Calculated properties

| Compound | System | Functional | Remark | Result |
|---|---|---|---|---|
| gaseous Rh(Me-amd)(cod)⁻ | doublet, anion of: (1,5-cyclooctadiene)(N,N'-dimethylacetamidinato)rhodium | ωB97X-D3(BJ) | the ion is at best metastable | Hirshfeld charge on Rh 0.33 e; Hirshfeld charge on the N,N'-dimethylacetamidinato ligand -0.53 e; Hirshfeld charge on the 1,5-cyclooctadiene ligand -0.79 e; Hirshfeld atomic spin population of rhodium 0.62; Hirshfeld spin population on the N,N'-dimethylacetamidinato ligand 0.09; Hirshfeld spin population on the 1,5-cyclooctadiene ligand 0.29 |
| gaseous Rh(CO)3(NO)⁺ | doublet, cation of: tricarbonyl(nitrosyl)rhodium | ωB97X-D3(BJ) | - | Hirshfeld charge on Rh 0.30 e; lowest Hirshfeld charge on any carbonyl ligand 0.15 e; highest q_Hirshfeld among the carbonyl ligands 0.17 e; Hirshfeld charge on the nitrosyl ligand 0.21 e; Hirshfeld atomic spin population of rhodium 0.10; minimum stockholder (Hirshfeld) spin population summed over C and O of one carbonyl ligand 0.01 |
| gaseous Rh(acac)(C2H4)2 | name: (acetylacetonato)bis(ethylene)rhodium | ωB97X-D3(BJ) | - | Hirshfeld charge on Rh 0.36 e; Hirshfeld fragment charge q(acac) -0.23 e; Hirshfeld charge on each ethylene ligand -0.07 e |
| gaseous RhO2⁺ | singlet, cation of: rhodium dioxide | ωB97X-D3(BJ) | - | Hirshfeld charge on Rh 1.15 e; Hirshfeld partial charge on each oxygen atom -0.07 e |
| gaseous Rh(NH3)⁻ | triplet, anion of: amminerhodium | ωB97X-D3(BJ) | more diffuse functions might bind the anion more; the ion is at best metastable | Hirshfeld charge on Rh -0.95 e; Hirshfeld partial charge of the ammonia ligand -0.05 e; Hirshfeld atomic spin population of rhodium 1.92; Hirshfeld spin population on the NH3 ligand 0.08 |
| gaseous RhCp(OH2)⁺ | doublet, cation of: aqua(cyclopentadienyl)rhodium | ωB97X-D3(BJ) | - | Hirshfeld charge on Rh 0.46 e; total Hirshfeld charge of the cyclopentadienyl group 0.29 e; Hirshfeld charge on the aqua ligand 0.25 e; Hirshfeld atomic spin population of rhodium 0.73; total Hirshfeld spin population of the C5H5 fragment 0.24; Hirshfeld spin population on the aqua ligand 0.02 |
| gaseous Rh(O)H⁺ | quartet, cation of: hydridooxorhodium | ωB97X-D3(BJ) | - | Hirshfeld charge on Rh 0.96 e; Hirshfeld charge on O -0.02 e; Hirshfeld charge on H 0.06 e; Hirshfeld atomic spin population of rhodium 1.74; Hirshfeld atomic spin population of oxygen 1.24; Hirshfeld atomic spin population of hydrogen 0.03 |
| gaseous RhCp(thf)⁻ | quartet, in loosely held pieces, anion of: (cyclopentadienyl)(tetrahydrofuran)rhodium | ωB97X-D3(BJ) | a ground state's spin is unsure | Hirshfeld charge on Rh -0.28 e; Hirshfeld atomic spin population of rhodium 2.52 |
| gaseous RhMe⁺ | doublet, cation of: methylrhodium | ωB97X-D3(BJ) | - | Hirshfeld charge on Rh 0.86 e; q_Hirshfeld(CH₃) 0.14 e; Hirshfeld atomic spin population of rhodium 1.15; Hirshfeld spin population on the methyl ligand -0.15 |
| gaseous Rh(MeCp)(CO)2 | name: dicarbonyl(methylcyclopentadienyl)rhodium | ωB97X-D3(BJ) | - | Hirshfeld charge on Rh 0.21 e; sum of Hirshfeld atomic charges over the MeCp ligand -0.07 e; net Hirshfeld charge of each carbonyl (CO) ligand -0.07 e |
| gaseous Rh(Me-amd)(CO)⁺ | doublet, cation of: carbonyl(N,N'-dimethylacetamidinato)rhodium | ωB97X-D3(BJ) | - | Hirshfeld charge on Rh 0.46 e; Hirshfeld charge on the N,N'-dimethylacetamidinato ligand 0.43 e; charge on the carbonyl ligand from Hirshfeld population analysis 0.11 e; Hirshfeld atomic spin population of rhodium 0.52; Hirshfeld spin population on the N,N'-dimethylacetamidinato ligand 0.49; Hirshfeld spin population on the carbonyl ligand -0.01 |
| gaseous Rh(CO)2⁺ | singlet, cation of: dicarbonylrhodium | ωB97X-D3(BJ) | a ground state's spin is unsure | Hirshfeld charge on Rh 0.62 e; net Hirshfeld charge of each carbonyl (CO) ligand 0.19 e |